## reaction Ir(MeCp)(chd)* → Ir(cyclo[C(CH2)CHCHCHCH])(chd)* + H* on Ir(111) precovered with 1.2 (MeCp) per nm², 1.61 nm² cell, chd: 1,3-cyclohexadiene
r2SCAN+rVV10//rev-vdW-DF2 results
remark: the same calculation in rev-vdW-DF2 missed its lab check on clean surfaces' barriers; any barrier to entering the layer is left out
ETS − E(gas-phase reactant): -0.48 eV

## MoCl₄* dissociation to MoCl₃* + Cl* on H/Mo(110) with 5.3 H atoms/nm², surface cell area 1.12 nm²
r2SCAN+rVV10//rev-vdW-DF2 results
remark: the same calculation in rev-vdW-DF2 missed its lab check on clean surfaces' barriers; the barrier may be too low, as DFT didn't follow the whole path
ETS − E(gas-phase reactant): -5.57 eV
transition-state energy relative to that on the clean surface, both referenced to the gas phase: 0.16 eV

## reaction Ru(PhEt)(chd)* → Ru(cyclo[CH2CHCHCHCHCH])(PhEt)* + H* on Ru(0001) precovered with 5.0 O per nm², 1.59 nm² cell, PhEt: ethylbenzene, chd: 1,3-cyclohexadiene
r2SCAN+rVV10//rev-vdW-DF2 results
remark: the same calculation in rev-vdW-DF2 missed its lab check on clean surfaces' barriers; any barrier to entering the layer is left out
ETS − E(gas-phase reactant): -0.64 eV

## reaction AlH3(N(CH3)3)* → AlH3* + N(CH3)3* on Al/Ni-terminated NiAl(110) precovered with 22.4 Ni per nm², surface cell area 0.94 nm²
r2SCAN+rVV10//rev-vdW-DF2 results
remark: the same calculation in rev-vdW-DF2 missed its lab check on clean surfaces' barriers; the barrier may be far too high, as the path may not begin at the reactant's lowest pose; may include the slab's own magnetism; only an estimate, as no saddle converged
ETS − E(gas-phase reactant): -2.28 eV

## reaction Al(acac)(CH3)2* → Al(CH3)2* + acac* on Rh(111), acac: acetylacetonate
r2SCAN+rVV10//rev-vdW-DF2 results
remark: the same calculation in rev-vdW-DF2 missed its lab check; the slab's lower magnetic state isn't used
ETS − E(gas-phase reactant): -1.59 eV

## reaction Cu(acac)2* → Cu(CH3C(O)CHC(CH2)O)(acac)* + H* on Al-terminated θ-CuAl2(001) precovered with 1.1 acac per nm², 1.83 nm² cell, acac: acetylacetonate
rev-vdW-DF2 results
remark: this method missed its lab check on clean surfaces' barriers
ETS − E(gas-phase reactant): -3.93 eV

## SiI₂* ⟶ SiI* + I* at the Ni-terminated (100) facet of δ-phase Ni₂Si (lattice constants b < a < c)
rev-vdW-DF2 results
remark: this method missed its lab check; the saddle has no imaginary mode on a rigid slab
ETS − E(gas-phase reactant): -3.62 eV

## reaction Mo(N(CH3)2)4* → Mo(CH3NCH2)(N(CH3)2)3* + H* on Si-terminated tetragonal MoSi2(112)
RPBE//rev-vdW-DF2 results
ETS − E(gas-phase reactant): 1.52 eV

## the reaction Al(iPr-amd)I2* → AlI2* + iPr-amd* on Al/Co-terminated CoAl(110), iPr-amd: N,N'-diisopropylacetamidinate
r2SCAN+rVV10//rev-vdW-DF2 results
remark: the same calculation in rev-vdW-DF2 missed its lab check; only an estimate, as no saddle converged; the slab's lower magnetic state isn't used; further bonds break past the saddle
ETS − E(gas-phase reactant): -0.15 eV

## dissociation of SiBrI₃* into SiBrI₂* and I* on the Si-terminated TiSi(210) surface (lattice parameters b < c < a)
RPBE//rev-vdW-DF2 results
remark: it probably has a faster way to split; further bonds break past the saddle
ETS − E(gas-phase reactant): -0.67 eV

## splitting of chemisorbed SiI₄ into adsorbed SiI₃ and an iodine adatom on Si-terminated NiSi₂(111)
rev-vdW-DF2 results
remark: this method missed its lab check
ETS − E(gas-phase reactant): -0.88 eV